Simulation summary

Compound  Symmetry  Case  Functional  Result
Pd₃Fe₈Mn  Pmmm  -  HSEsol  density of states N(E) averaged over approximately E_F ± 0.4 eV 0.382 states/eV per atom; spin polarization P close to the Fermi level -40.33 %; maximum site-projected spin moment 4.029 μB
InPt₆W  P4/mmm  tin incorporated on the indium sublattice, on 1 of 4 sublattice sites  GGA-PBEsol  density of states N(E) averaged over approximately E_F ± 0.4 eV 0.672 states/eV per atom